revPBE gives the (010) surface plane of CoAgCu<sub>3</sub> (No. 44) (3.6 Å thick film) a total magnetic moment per atom of 0.37 Bohr magnetons per atom.
PBE predicts that the (110) surface plane of rock-salt BaTe (14.7 Å thick film) has an E<sub>vac</sub> − E<sub>CBM</sub> of 1.76 eV. In experiments on BaTe (cubic, Fm-3m), the electron affinity is 1.43 eV (298 K).
WC predicts that the (100) surface plane of cuprostibite (Cu<sub>2</sub>Sb) (10.1 Å thick film) has a WF of 4.61 eV.
PBE predicts that the (11-20) surface of TaSiC2 (P3m1) (8.0 Å film) has a surface energy γ of 1.83 J m⁻².
PBEsol gives a neutral W-on-Ru antisite (site 1 of 2) in WMoRu6 (P-6m2) (24-atom cell) an electronic density of states near the Fermi level (within about 0.4 eV) of 0.909 states/eV per atom.
revPBE+D3(BJ) predicts that Al substituting for Zn in Mg4ZnO5 (R-3m) (1 in 4) has a calculated largest energy gap near the Fermi level of 3.212 eV and a calculated HOMO-LUMO energy gap ΔE<sub>HL</sub> of 0.000 eV.
PBEsol predicts that ordered Hf<sub>0.5</sub>Zr<sub>0.5</sub>Si<sub>0.5</sub>Ge<sub>0.5</sub>O<sub>4</sub> (No. 119) has a mixing enthalpy with respect to I-4m2 HfZrSi<sub>2</sub>O<sub>8</sub> and I-4m2 HfZrGe<sub>2</sub>O<sub>8</sub> of 5.996 meV per atom.
PBEsol predicts that Sn<sub>2</sub>CGe (No. 160) (remark: without LO-TO splitting) has a highest-frequency Γ mode without LO–TO splitting of 524 cm-1.